DFT results

At the GGA-PBE level, InGaAs2 [P3m1] (-1% biaxial strain in the (10-10) plane) shows a strain energy per atom of 2.028 meV per atom and an average in-plane stress (tensile positive) of -1.157 GPa.
At the GGA-PBEsol level, rhombohedral ScY3O6 [R3] (-0.5% biaxial strain in the (10-10) plane) shows a strain energy per atom of 0.595 meV per atom and an average in-plane stress (tensile positive) of -1.175 GPa.
According to GGA-PBEsol, monoclinic GeSi2 [Cm] (-1% uniaxial strain along [100]) has a strain energy per atom of 0.936 meV per atom and a tension-positive uniaxial stress of -1.413 GPa.
According to PET-OMAD-S (machine-learned potential), YAl3O6 [C2/m] (-1.2% biaxial strain in the (001) plane) has a strain energy per atom of 3.537 meV per atom and an average in-plane stress (tensile positive) of -4.155 GPa.